Calculated properties

1. intermediate complex on the reactant side of the transition state for the gas-phase insertion TaBr<sub>5</sub> + GeH<sub>2</sub> → Ta(GeH<sub>2</sub>Br)Br<sub>4</sub>, 2S+1 = 1: ωB97X-D3(BJ) Ta-Br distance (bond that the reaction breaks) 2.63 Å, Ta-Br Mayer bond order (bond that the reaction breaks) 0.68, Ta-Ge distance (bond that the reaction forms) 3.23 Å, Ta-Ge Mayer bond order (bond that the reaction forms) 0.23, Ge-Br distance (bond that the reaction forms) 2.52 Å, Ge-Br Mayer bond order (bond that the reaction forms) 0.58
2. intermediate species in the vapor-phase ligand exchange of TaBr<sub>5</sub> with TiCl<sub>4</sub> producing TaBr<sub>4</sub>Cl and TiBrCl<sub>3</sub>, on the singlet surface, new bonds made with the old ones still present: ωB97X-D3(BJ) Ta-Br distance (bond that the reaction breaks) 2.59 Å, Ta-Br Mayer bond order (bond that the reaction breaks) 0.71, Ti-Cl distance (bond that the reaction breaks) 2.55 Å, Ti-Cl Mayer bond order (bond that the reaction breaks) 0.49, Ta-Cl distance (bond that the reaction forms) 2.45 Å, Ta-Cl Mayer bond order (bond that the reaction forms) 0.73